Task: estimate the hybrid DFT (HSE06) result for a (11-20)-oriented Au4In2Sb surface (R-3m) (5.4 Å thick) (remark: doubtful).
Answer: density of states within about 0.2 eV of the Fermi energy 0.295 states/eV per atom

Q: What does hybrid DFT (HSE06) give for LaIrRhSb2 (P4/nmm)?
A: The density of states within about 0.2 eV of the Fermi energy is 0.598 states/eV per atom.

Task: estimate the DFT (PBEsol) result for a (001)-oriented Ta5Nb6Pd surface (Immm) (20.6 Å thick).
Answer: density of states within about 0.2 eV of the Fermi energy 1.056 states/eV per atom

Q: What does DFT (PBEsol) give for the (001) surface of Ti2Ru (Cmcm) (11.0 Å film)?
A: The density of states within about 0.2 eV of the Fermi energy is 1.073 states/eV per atom.

Task: estimate the hybrid DFT (HSE06) result for the (110) surface of CoPt2 (I4/mmm) (7.6 Å film).
Answer: density of states within about 0.2 eV of the Fermi energy 0.363 states/eV per atom, spin polarization P close to the Fermi level 0.19 % and maximum site-projected spin moment 2.593 μB

Task: estimate the DFT (r2SCAN) result for the (010) surface of K2N2F (C2/m) (5.7 Å film).
Answer: density of states within about 0.2 eV of the Fermi energy 0.492 states/eV per atom

Task: estimate the DFT (PBEsol) result for a (100)-oriented Pd8Te surface (I4/mmm) (8.3 Å thick).
Answer: density of states within about 0.2 eV of the Fermi energy 1.238 states/eV per atom

Task: estimate the hybrid DFT (HSE06) result for a (100)-oriented Ba4GaO surface (Pmn2_1) (10.6 Å thick).
Answer: density of states within about 0.2 eV of the Fermi energy 0.453 states/eV per atom